DFT results

Q: What does DFT-r2SCAN give for K<sub>2</sub>U<sub>3</sub>N<sub>6</sub> (#12)?
A: The electron effective mass along a direction 9° from [100] is 18 m₀.